DFT results

Q: What does DD-r2SCANH give for CaMgAlPN$_{4}$ (Pc, monoclinic)?
A: The calculated band gap is 5.3 eV.